Relaxed structures from a DFT study of interstitial C at the 90° Shockley partial in Ge (Fd-3m)

They can include metastable forms and reference structures, such as a clean host or a free molecule. Learned potentials proposed many of the starting structures, and made any amorphous part.

The defect in the dipole's cell (CGe576, charge -2), relaxed in r2SCAN:
577
Lattice="19.6782 -19.7375 0.0104 21.9969 19.7375 -0.0297 0 0 16.0607" pbc="T T T"
Ge 20.498 -16.86 0.022
Ge 22.778 -16.024 0.018
Ge 15.725 -13.579 0.02
Ge 22.688 -13.568 0.012
Ge 18.043 -12.745 0.019
Ge 24.965 -12.705 0.008
Ge 11.007 -10.307 0.022
Ge 18.018 -10.277 0.013
Ge 24.934 -10.267 0.003
Ge 20.339 -9.455 0.009
Ge 20.377 -6.992 0.007
Ge 15.733 -6.161 0.004
Ge 22.701 -6.168 0
Ge 29.523 -6.22 0.006
Ge 8.612 -6.147 0.013
Ge 36.285 -3.752 0.025
Ge 8.528 -3.67 0.001
Ge 15.841 -3.692 0.004
Ge 22.828 -3.708 -0.003
Ge 31.808 -2.963 0.036
Ge 3.824 -2.878 0.025
Ge 18.215 -2.881 0.003
Ge 18.54 -0.429 0.013
Ge 38.238 -0.429 0.006
Ge 1.131 0.412 0.039
Ge 20.88 0.411 -0.001
Ge 35.494 2.795 0.008
Ge 7.673 2.916 -0.002
Ge 21.163 2.866 0.007
Ge 28.165 2.869 0.033
Ge 14.361 3.017 0.018
Ge 30.605 3.538 0.019
Ge 23.511 3.694 0.011
Ge 37.797 3.689 0.003
Ge 16.664 3.763 0.005
Ge 30.657 6.05 0.011
Ge 16.723 6.2 0.004
Ge 23.617 6.158 0.006
Ge 32.996 6.923 0.001
Ge 19.029 7.007 0.001
Ge 25.959 6.973 0.016
Ge 25.983 9.442 0.005
Ge 19.045 9.457 0.001
Ge 14.454 10.264 0.013
Ge 21.349 10.284 -0.004
Ge 28.318 10.255 0.011
Ge 14.419 12.698 0.037
Ge 21.309 12.742 -0.006
Ge 28.289 12.734 -0.002
Ge 16.698 13.543 -0.002
Ge 23.614 13.567 -0.007
Ge 23.516 16.027 -0.007
Ge 18.869 16.846 -0.003
Ge 3.496 -0.413 0.087
Ge 35.882 0.333 0.081
Ge 7.951 0.447 0.076
Ge 28.004 0.431 0.157
Ge 13.927 0.639 0.277
Ge 11.607 0.647 1.308
Ge 11.044 2.999 1.843
Ge 12.198 -6.086 1.946
Ge 12.236 -3.58 1.877
Ge 24.377 0.395 1.942
Ge 8.717 7.069 1.937
Ge 17.037 -16.861 2.028
Ge 19.33 -16.019 2.029
Ge 19.231 -13.561 2.023
Ge 26.125 -13.528 2
Ge 14.502 -12.799 2.027
Ge 21.533 -12.735 2.017
Ge 14.502 -10.302 2.015
Ge 21.501 -10.277 2.013
Ge 28.378 -10.247 1.977
Ge 16.84 -9.464 2.023
Ge 30.691 -9.483 1.993
Ge 9.839 -9.441 2.03
Ge 23.802 -9.441 2.012
Ge 30.678 -7.062 1.988
Ge 16.879 -6.984 2.023
Ge 23.832 -6.988 2.011
Ge 9.844 -6.931 2.016
Ge 19.225 -6.169 2.017
Ge 26.139 -6.17 2
Ge 32.946 -6.197 2.045
Ge 5.032 -3.688 2.037
Ge 19.343 -3.701 2.02
Ge 26.241 -3.716 2.005
Ge 21.696 -2.874 2.004
Ge 28.536 -2.868 2.021
Ge 7.355 -2.828 2.046
Ge 14.682 -2.82 1.988
Ge 35.187 -2.842 2.019
Ge 34.475 -0.452 1.984
Ge 21.996 -0.416 2.005
Ge 17.498 0.419 2.038
Ge 39.369 0.412 1.995
Ge 4.263 2.885 2.019
Ge 17.724 2.876 2.015
Ge 24.659 2.857 2.016
Ge 34.177 3.516 2.018
Ge 20.046 3.702 2.015
Ge 27.029 3.698 2.047
Ge 6.508 3.767 1.983
Ge 13.274 3.896 1.998
Ge 34.162 6.037 2.005
Ge 20.15 6.161 2.008
Ge 27.121 6.161 2.038
Ge 13.301 6.301 2.007
Ge 29.498 6.912 2.033
Ge 15.61 7.036 2.009
Ge 22.47 6.993 2.01
Ge 29.509 9.418 2.017
Ge 15.609 9.464 2.012
Ge 22.5 9.456 2.006
Ge 17.902 10.286 2.005
Ge 24.821 10.284 2.008
Ge 17.857 12.731 2.002
Ge 24.791 12.75 2.004
Ge 20.145 13.562 2.001
Ge 27.114 13.58 2.005
Ge 20.042 16.013 1.995
Ge 22.323 16.85 1.996
Ge 22.016 19.313 2.003
Ge 32.942 -3.747 2.056
Ge 15.183 -0.389 2.084
Ge 4.67 0.434 2.094
Ge 31.726 2.734 2.088
Ge 7.084 -0.356 2.2
Ge 28.767 -0.394 2.247
Ge 31.197 0.301 2.305
Ge 11.745 -0.359 3.611
Ge 35.903 0.348 3.84
Ge 11.132 -2.767 3.912
Ge 9.888 3.853 3.864
Ge 9.875 6.276 3.919
Ge 20.509 -16.852 4.036
Ge 22.787 -16.012 4.036
Ge 15.736 -13.581 4.027
Ge 22.689 -13.561 4.026
Ge 18.052 -12.746 4.029
Ge 24.976 -12.73 4.018
Ge 11.005 -10.31 4.033
Ge 18.025 -10.281 4.025
Ge 24.939 -10.286 4.014
Ge 20.344 -9.458 4.022
Ge 27.231 -9.468 3.994
Ge 13.333 -9.433 4.013
Ge 20.379 -6.996 4.021
Ge 27.234 -7.042 4.003
Ge 13.351 -6.927 3.989
Ge 29.54 -6.303 3.998
Ge 22.697 -6.164 4.018
Ge 8.682 -6.056 4.034
Ge 15.714 -6.133 4.029
Ge 29.555 -3.897 3.991
Ge 15.794 -3.651 4.035
Ge 22.805 -3.707 4.017
Ge 36.305 -3.75 3.999
Ge 8.669 -3.535 4.026
Ge 3.799 -2.886 4.034
Ge 18.191 -2.866 4.029
Ge 25.127 -2.886 4.011
Ge 3.474 -0.422 4.042
Ge 25.332 -0.426 4.028
Ge 38.261 -0.424 3.994
Ge 1.146 0.422 4.021
Ge 20.875 0.412 4.039
Ge 35.516 2.804 4.001
Ge 14.297 2.902 3.98
Ge 21.164 2.869 4.024
Ge 7.622 3.014 4.017
Ge 16.61 3.705 4.016
Ge 23.511 3.697 4.017
Ge 37.816 3.692 4
Ge 16.703 6.158 4.012
Ge 23.622 6.167 4.016
Ge 32.998 6.917 4.016
Ge 19.011 6.983 4.013
Ge 25.959 7.008 4.03
Ge 12.162 7.073 4.009
Ge 19.037 9.436 4.006
Ge 12.154 9.493 4.008
Ge 25.994 9.479 4.02
Ge 14.461 10.27 4.014
Ge 21.34 10.271 4.013
Ge 28.341 10.295 4.014
Ge 14.432 12.7 4.015
Ge 21.302 12.729 4.006
Ge 28.336 12.792 4.007
Ge 16.71 13.546 4.009
Ge 23.604 13.558 4.009
Ge 23.501 16.015 4.002
Ge 18.888 16.849 4.002
Ge 31.795 -3.025 4.121
Ge 18.504 -0.412 4.089
Ge 14.04 0.441 4.064
Ge 28.154 2.823 4.076
Ge 30.616 3.548 4.124
Ge 30.646 6.061 4.075
Ge 27.627 0.397 4.161
Ge 8.053 0.625 4.304
Ge 31.295 -0.67 4.638
Ge 10.362 0.638 5.345
Ge 28.994 -0.633 5.843
Ge 34.989 -0.427 5.939
Ge 10.924 2.979 5.871
Ge 17.026 -16.862 6.044
Ge 19.325 -16.026 6.046
Ge 19.228 -13.566 6.04
Ge 26.124 -13.512 6.039
Ge 14.554 -12.745 6.033
Ge 21.53 -12.74 6.036
Ge 14.526 -10.266 6.019
Ge 21.496 -10.283 6.032
Ge 28.388 -10.26 5.995
Ge 23.799 -9.455 6.022
Ge 30.688 -9.46 6.025
Ge 9.837 -9.445 6.04
Ge 16.859 -9.448 6.029
Ge 16.891 -6.979 6.026
Ge 23.823 -7.005 6.024
Ge 30.685 -7.037 6.025
Ge 9.842 -6.939 6.038
Ge 19.232 -6.168 6.027
Ge 26.13 -6.199 6.013
Ge 12.191 -6.092 6.013
Ge 26.198 -3.76 6.019
Ge 5.013 -3.709 6.032
Ge 19.343 -3.706 6.028
Ge 12.222 -3.589 5.987
Ge 28.505 -3.014 5.994
Ge 21.689 -2.875 6.027
Ge 35.186 -2.908 6.009
Ge 7.316 -2.823 6.023
Ge 24.286 0.423 6.039
Ge 39.405 0.417 5.989
Ge 4.268 2.898 6.033
Ge 17.706 2.87 6.031
Ge 24.633 2.876 6.036
Ge 13.236 3.737 5.995
Ge 20.037 3.695 6.028
Ge 27.005 3.704 6.05
Ge 34.325 3.659 6.026
Ge 6.519 3.791 6.045
Ge 34.232 6.135 6.02
Ge 13.272 6.181 5.997
Ge 20.143 6.158 6.024
Ge 27.105 6.171 6.042
Ge 8.734 7.045 5.954
Ge 15.577 6.988 6.014
Ge 22.468 6.984 6.024
Ge 29.466 6.961 6.045
Ge 15.596 9.429 6.012
Ge 22.496 9.448 6.02
Ge 29.497 9.45 6.029
Ge 17.896 10.253 6.012
Ge 24.815 10.279 6.027
Ge 17.864 12.697 6
Ge 24.782 12.743 6.018
Ge 20.147 13.556 6.013
Ge 27.104 13.563 6.014
Ge 20.058 16.012 6.002
Ge 22.339 16.852 6.013
Ge 22.072 19.323 6.017
Ge 32.988 -6.267 6.051
Ge 32.967 -3.845 6.08
Ge 14.636 -2.817 6.069
Ge 6.804 -0.385 6.132
Ge 21.963 -0.42 6.053
Ge 4.5 0.43 6.076
Ge 17.327 0.425 6.101
Ge 32.002 2.786 6.111
Ge 14.899 -0.349 6.206
Ge 32.691 0.376 6.327
Ge 10.228 -0.391 7.625
Ge 10.851 -2.804 7.919
Ge 27.937 0.339 7.881
Ge 9.889 3.836 7.913
Ge 15.735 -13.569 8.049
Ge 22.696 -13.559 8.044
Ge 18.053 -12.739 8.049
Ge 24.975 -12.694 8.039
Ge 18.022 -10.271 8.043
Ge 24.95 -10.252 8.033
Ge 13.344 -9.457 8.028
Ge 20.343 -9.45 8.04
Ge 27.252 -9.436 8.004
Ge 13.376 -6.968 8.004
Ge 20.377 -6.987 8.039
Ge 27.274 -6.996 8.018
Ge 15.731 -6.16 8.035
Ge 22.702 -6.163 8.033
Ge 29.584 -6.203 8.034
Ge 8.61 -6.144 8.043
Ge 29.62 -3.757 8.034
Ge 36.335 -3.795 7.99
Ge 8.527 -3.668 8.032
Ge 15.835 -3.69 8.036
Ge 22.811 -3.701 8.035
Ge 18.207 -2.879 8.036
Ge 25.145 -2.878 8.024
Ge 25.514 -0.43 7.964
Ge 38.355 -0.434 8.01
Ge 20.856 0.418 8.045
Ge 36.046 0.37 7.968
Ge 28.208 2.811 8.004
Ge 35.528 2.812 8.042
Ge 7.671 2.914 8.028
Ge 21.153 2.871 8.043
Ge 14.358 3.016 8.048
Ge 30.627 3.584 8.042
Ge 23.502 3.701 8.046
Ge 37.828 3.702 8.034
Ge 16.66 3.764 8.034
Ge 30.65 6.086 8.033
Ge 16.721 6.201 8.029
Ge 23.609 6.164 8.04
Ge 9.867 6.257 7.963
Ge 33.001 6.931 8.023
Ge 12.168 7.024 7.998
Ge 19.026 7.007 8.031
Ge 25.949 6.984 8.05
Ge 12.166 9.441 7.996
Ge 19.044 9.456 8.028
Ge 25.977 9.452 8.039
Ge 14.469 10.232 8.025
Ge 21.348 10.282 8.028
Ge 28.314 10.263 8.039
Ge 14.449 12.656 8.036
Ge 21.31 12.739 8.024
Ge 28.286 12.74 8.028
Ge 16.726 13.506 8.004
Ge 23.614 13.569 8.028
Ge 23.518 16.027 8.025
Ge 18.906 16.834 8.011
Ge 20.508 -16.855 8.057
Ge 22.787 -16.017 8.051
Ge 11.007 -10.3 8.05
Ge 31.937 -3.008 8.12
Ge 3.826 -2.879 8.058
Ge 3.509 -0.413 8.13
Ge 18.522 -0.426 8.053
Ge 1.153 0.418 8.09
Ge 7.948 0.446 8.108
Ge 13.927 0.638 8.308
Ge 32.513 -0.656 8.577
Ge 11.607 0.646 9.338
Ge 34.774 -0.642 9.777
Ge 12.234 -3.578 9.909
Ge 11.043 2.998 9.874
Ge 26.124 -13.532 10.03
Ge 21.535 -12.733 10.049
Ge 14.501 -10.302 10.045
Ge 21.503 -10.275 10.043
Ge 28.378 -10.258 10.006
Ge 30.698 -9.524 10.013
Ge 23.807 -9.439 10.042
Ge 30.697 -7.115 10.007
Ge 23.839 -6.986 10.039
Ge 9.843 -6.928 10.046
Ge 19.221 -6.17 10.048
Ge 26.151 -6.169 10.027
Ge 12.197 -6.084 9.977
Ge 26.252 -3.714 10.029
Ge 35.24 -3.031 10.02
Ge 21.681 -2.874 10.041
Ge 14.68 -2.817 10.022
Ge 21.989 -0.419 10.039
Ge 28.787 -0.437 9.991
Ge 24.373 0.4 9.999
Ge 39.37 0.415 10.044
Ge 17.72 2.882 10.048
Ge 24.667 2.857 10.038
Ge 34.177 3.523 10.036
Ge 27.06 3.644 10.044
Ge 6.508 3.764 10.015
Ge 13.272 3.895 10.029
Ge 34.159 6.046 10.029
Ge 27.13 6.128 10.038
Ge 20.145 6.166 10.044
Ge 13.3 6.3 10.037
Ge 15.611 7.029 10.04
Ge 22.467 6.995 10.046
Ge 8.716 7.06 9.965
Ge 29.505 9.427 10.042
Ge 15.613 9.455 10.043
Ge 22.496 9.458 10.041
Ge 17.903 10.28 10.037
Ge 24.817 10.286 10.043
Ge 17.861 12.724 10.034
Ge 24.789 12.751 10.04
Ge 20.148 13.556 10.034
Ge 27.112 13.579 10.038
Ge 20.045 16.007 10.029
Ge 22.325 16.848 10.032
Ge 22.019 19.311 10.049
Ge 17.043 -16.859 10.064
Ge 19.336 -16.018 10.064
Ge 19.232 -13.56 10.055
Ge 14.503 -12.799 10.054
Ge 16.839 -9.466 10.053
Ge 9.838 -9.438 10.059
Ge 16.876 -6.985 10.054
Ge 32.991 -6.338 10.074
Ge 33.003 -3.933 10.088
Ge 5.03 -3.69 10.071
Ge 19.332 -3.702 10.053
Ge 28.57 -2.913 10.053
Ge 7.354 -2.828 10.079
Ge 15.18 -0.386 10.121
Ge 4.673 0.433 10.137
Ge 17.493 0.424 10.079
Ge 31.712 2.767 10.109
Ge 4.263 2.883 10.053
Ge 20.042 3.707 10.051
Ge 29.492 6.925 10.06
Ge 7.087 -0.357 10.237
Ge 31.108 0.352 10.238
Ge 11.743 -0.359 11.644
Ge 11.131 -2.767 11.944
Ge 35.743 0.33 11.913
Ge 9.887 3.85 11.895
Ge 24.974 -12.733 12.048
Ge 24.938 -10.29 12.044
Ge 27.23 -9.473 12.021
Ge 13.334 -9.431 12.044
Ge 20.378 -7 12.048
Ge 27.24 -7.048 12.03
Ge 13.352 -6.926 12.019
Ge 29.56 -6.35 12.005
Ge 22.697 -6.167 12.044
Ge 29.612 -3.957 11.999
Ge 22.808 -3.708 12.041
Ge 25.132 -2.89 12.031
Ge 25.409 -0.436 12.042
Ge 38.165 -0.437 11.989
Ge 27.735 0.384 12.017
Ge 35.471 2.809 12.03
Ge 14.296 2.906 12.014
Ge 7.622 3.012 12.049
Ge 23.522 3.692 12.048
Ge 37.795 3.672 12.03
Ge 23.627 6.162 12.045
Ge 9.873 6.272 11.95
Ge 33 6.923 12.047
Ge 25.972 6.98 12.046
Ge 12.161 7.066 12.043
Ge 19.031 9.442 12.047
Ge 12.152 9.483 12.046
Ge 26 9.46 12.041
Ge 21.336 10.273 12.049
Ge 28.342 10.29 12.047
Ge 21.297 12.731 12.047
Ge 28.336 12.788 12.039
Ge 23.601 13.557 12.045
Ge 23.494 16.014 12.041
Ge 18.889 16.847 12.036
Ge 20.506 -16.855 12.072
Ge 22.785 -16.015 12.068
Ge 15.72 -13.594 12.058
Ge 22.687 -13.564 12.057
Ge 18.04 -12.757 12.059
Ge 11.007 -10.306 12.061
Ge 18.019 -10.289 12.055
Ge 20.34 -9.463 12.051
Ge 8.681 -6.059 12.066
Ge 15.714 -6.132 12.06
Ge 36.32 -3.774 12.077
Ge 15.793 -3.65 12.067
Ge 8.669 -3.537 12.058
Ge 31.873 -3.103 12.075
Ge 3.794 -2.889 12.069
Ge 18.189 -2.864 12.063
Ge 3.466 -0.424 12.081
Ge 18.513 -0.411 12.123
Ge 1.132 0.419 12.069
Ge 14.037 0.444 12.099
Ge 20.891 0.412 12.08
Ge 28.177 2.822 12.09
Ge 21.172 2.869 12.052
Ge 30.607 3.585 12.147
Ge 16.608 3.71 12.052
Ge 30.646 6.083 12.094
Ge 16.7 6.164 12.05
Ge 19.008 6.988 12.05
Ge 14.467 10.236 12.058
Ge 14.444 12.654 12.081
Ge 16.712 13.522 12.051
Ge 8.056 0.625 12.337
Ge 31.435 -0.733 12.389
Ge 10.364 0.639 13.379
Ge 29.249 -0.75 13.529
Ge 10.924 2.981 13.904
Ge 14.524 -10.272 14.049
Ge 28.382 -10.265 14.026
Ge 23.817 -7.016 14.049
Ge 26.122 -6.208 14.037
Ge 12.192 -6.094 14.044
Ge 26.21 -3.773 14.023
Ge 12.223 -3.59 14.019
Ge 28.519 -3.049 13.952
Ge 39.297 0.398 14.027
Ge 13.235 3.742 14.031
Ge 13.269 6.186 14.036
Ge 8.73 7.042 13.984
Ge 24.785 12.733 14.046
Ge 27.105 13.559 14.045
Ge 22.325 16.854 14.049
Ge 22.004 19.318 14.04
Ge 17.001 -16.872 14.077
Ge 19.306 -16.038 14.075
Ge 19.215 -13.577 14.071
Ge 26.121 -13.515 14.07
Ge 14.543 -12.753 14.066
Ge 21.52 -12.749 14.066
Ge 21.488 -10.292 14.061
Ge 9.838 -9.45 14.073
Ge 16.856 -9.452 14.06
Ge 23.791 -9.464 14.05
Ge 30.681 -9.464 14.06
Ge 16.892 -6.981 14.055
Ge 30.667 -7.045 14.067
Ge 9.844 -6.944 14.069
Ge 32.97 -6.273 14.089
Ge 19.234 -6.169 14.055
Ge 32.931 -3.855 14.119
Ge 5.013 -3.712 14.063
Ge 19.352 -3.706 14.055
Ge 21.702 -2.875 14.055
Ge 35.154 -2.933 14.069
Ge 7.315 -2.826 14.054
Ge 14.636 -2.817 14.101
Ge 34.897 -0.47 14.062
Ge 22.021 -0.423 14.075
Ge 4.503 0.429 14.105
Ge 17.331 0.426 14.132
Ge 24.368 0.402 14.076
Ge 31.947 2.759 14.108
Ge 4.268 2.896 14.064
Ge 17.711 2.871 14.062
Ge 24.647 2.861 14.064
Ge 34.273 3.647 14.063
Ge 20.044 3.695 14.057
Ge 27.012 3.683 14.078
Ge 6.518 3.789 14.076
Ge 34.221 6.125 14.053
Ge 20.147 6.158 14.054
Ge 27.117 6.152 14.063
Ge 15.575 6.991 14.058
Ge 22.473 6.981 14.054
Ge 29.476 6.95 14.086
Ge 15.591 9.432 14.07
Ge 22.498 9.445 14.051
Ge 29.499 9.44 14.061
Ge 17.889 10.262 14.056
Ge 24.821 10.266 14.052
Ge 17.851 12.71 14.061
Ge 20.136 13.563 14.051
Ge 20.04 16.021 14.054
Ge 6.806 -0.387 14.163
Ge 14.902 -0.349 14.237
Ge 32.597 0.355 14.225
C 29.561 -0.038 15.242
Ge 10.23 -0.392 15.656
Ge 10.852 -2.805 15.95
Ge 9.889 3.84 15.944
Ge 27.232 -9.456 16.034
Ge 13.378 -6.97 16.034
Ge 27.237 -7.026 16.048
Ge 29.548 -3.794 16.046
Ge 25.162 -2.886 16.042
Ge 31.233 -0.554 16.034
Ge 25.603 -0.448 16.015
Ge 9.865 6.262 15.995
Ge 12.164 7.037 16.036
Ge 12.157 9.458 16.04
Ge 13.343 -9.459 16.059
